With DFT-LDA, we obtain for a sheet of GeIn2Te4 in R-3m (1 layer) a calculated band gap of 0.00 eV.
Calculations on O substituting for N in Fe3PdN in Pm-3m (12.5% O) with DFT (PBEsol) yield a lattice constant a of 3.803 Å, a mean distance from the doped site to its 6 nearest neighbours of 1.936 Å and a change in volume per atom of 0.294 %.
Calculations on SnPbGe2Bi4Te10 in P1 with PET-OMAD-S (machine-learned potential) yield a transverse speed of sound in a polycrystal of 1.500 km/s and an elastic Debye temperature of 155.6 K.
Calculations on the (11-20) aluminium diboride surface in P6/mmm (7.5 Å film) with rSCAN (remark: doubtful: it includes the strain energy of another functional's geometry) yield a surface energy of 2.16 J/m².
With r2SCAN meta-GGA, we obtain for the point defect Pb_Bi (site 1 of 3) in trigonal platinum dibismuthide in P31m (16.7% Pb) a density of states within about 0.4 eV of the Fermi level of 0.387 states/eV per atom.
Calculations on a neutral Se-on-Sn antisite (site 2 of 2) in SnSSe in R3m (24-atom cell) with DFT (PBEsol) yield a mean outward shift of the defect site's first shell of neighbours of -0.039 Å and a largest shift of a host atom of 0.058 Å.
Calculations on the (110) D03-ordered CoFe3 surface (4.0 Å film) with PET-OMat-S (machine-learned potential) yield a surface energy of 2.42 J/m².
With DFT (PBE), we obtain for scandium orthotantalate in P2_1 (remark: doubtful) a hole mass (harmonic mean over directions) of 2.977 m_e.
With r²SCAN+D3(BJ)-ATM, we obtain for a nanosheet of AlGa2Li3S6 in C2 (1 layer) an electron affinity of 4.06 eV.
Calculations on the (100) NiPtSi2 surface in Pmn2_1 (14.0 Å film) with revPBE (remark: doubtful: it includes the strain energy of another functional's geometry) yield a surface energy of 1.62 J/m².
Calculations on the (110) gallium(III) arsenide surface (22.4 Å film) with optB88-vdW (remark: doubtful: it includes the strain energy of another functional's geometry) yield a surface energy of 0.73 J/m². Experiment gives it a surface energy of 0.87 J/m² ((110) face, fracture energy, fracture experiments).
Calculations on Al2AsGa2P3 in Pm with MACE-MPA-0 (machine-learned potential) yield a formation energy of -0.49 eV per atom.